Simulation summary

[r2SCAN meta-GGA] Hf9N8Te8 [R-3m]: density = 9.19 g/cm³, energy above competing phases = 53 meV/atom, cohesive energy = 5.93 eV/atom, states at Fermi level = 0.19 per eV per atom
[r²SCAN+U] FeTi4Sn3O16 [Cmmm]: calculated band gap = 0.64 eV
[HSE06 hybrid DFT] CeThO4 [R-3m]: calculated band gap = 3.53 eV
[PBE0] MnSc14HfO24 [P-1]: volume = 11.9 Å³ per atom
[r²SCAN+rVV10] MgBeTe2 [I-42d], (100) surface: surface energy = 0.65 J/m²
[r2SCAN meta-GGA] CeSiO4 [I41/amd]: calculated band gap = 1.85 eV
[r2SCAN meta-GGA] Re10OsC3N2 [P3m1]: density = 18.87 g/cm³, energy above competing phases = 19 meV/atom, cohesive energy = 7.32 eV/atom, states at Fermi level = 0.32 per eV per atom
[r2SCAN meta-GGA] costibite cobalt antimony sulfide [Pmn21]: net magnetic moment = 0.00 μB per atom
[r²SCAN+rVV10] Tl2ThTe3 [P21/m]: shear modulus = 15 GPa, Young's modulus = 37 GPa
[r2SCAN meta-GGA] FeCoPt7 [P312]: shear modulus = 85 GPa, Young's modulus = 230 GPa
[B3LYP] Ni16Si7PoO32 [P-43m]: largest atomic moment = 1.70 μB, magnetisation = 0.00 T, lead of parallel spins over the best other order = -2 meV per magnetic atom
[r²SCANh] MgUHf22O24N16 [Pm]: calculated least direct gap = 2.74 eV, density = 8.96 g/cm³, energy above competing phases = 30 meV/atom
[HSE06, as a correction to r²SCAN+rVV10] K2Hf(PO4)2 [P-3], (0001) surface: ionisation energy by HSE06 = 6.73 eV, electron affinity by HSE06 = -0.16 eV
[r²SCAN+rVV10] NiSnF8 [P-1]: volume = 12.1 Å³ per atom
[r2SCAN meta-GGA] Al2CTe [I-42d], (101) slab: ionization potential = 4.68 eV
[r2SCAN meta-GGA] SeS3 [P21]: volume = 30.2 Å³ per atom
[r2SCAN meta-GGA] barium tetraborate [Pnma]: bulk modulus = 174 GPa
[r²SCAN+rVV10] Zr6TaIn3C6Bi2 [P-3m1], face: (0 1 7): share of the equilibrium shape on {017} = 29 %
[r2SCAN meta-GGA] o-zirconium(IV) nitride: density = 6.62 g/cm³, cohesive energy = 6.91 eV/atom [lab value: Zr3N4 (cubic (c-Zr3N4), I-43d): density = 7.15 g/cm³]
[r2SCAN meta-GGA] CsZr2N3 [I4/mmm], (101) slab: surface energy = 0.91 J/m²
[r2SCAN meta-GGA] Co5ZnGa4 [P4/mmm]: volume = 11.7 Å³ per atom
[r2SCAN meta-GGA] Ca2VN3 [C2/c]: formation energy = -1.41 eV per atom
[r²SCAN+rVV10] VSbO5 [C2/c]: volume = 14.1 Å³ per atom
[r2SCAN meta-GGA] Sc2HfWOs4 [R-3m], (01-18) surface: work function = 4.46 eV
[r2SCAN meta-GGA] Li21Pd16H21 [Pmmm]: bulk modulus = 36 GPa
[HSE06+D3] Dy2Mg2NiCuBi4 [R3m] (remark: 4f moments left out): net magnetic moment = 0.00 μB per atom
[r2SCAN meta-GGA] Hf2Pd4Pt9 [Cmmm]: bulk modulus = 227 GPa
[r²SCAN+rVV10] InSbO2F4 [C2/m]: calculated least direct gap = 2.67 eV
[r²SCANh] ordered Sr2Ag3Hg0.5Cd0.5As3O12 [P-1]: volume = 14.6 Å³ per atom
[r2SCAN meta-GGA] Ba2SrTa2O5N2 [I4/mmm]: net magnetic moment = 0.00 μB per atom
[evGW0 from r²SCAN] ordered GeTe0.5Se0.5 [P63mc]: least direct gap by evGW0 = 1.15 eV
[r2SCAN meta-GGA] beta-cadmium diphosphide: formation energy = -0.20 eV per atom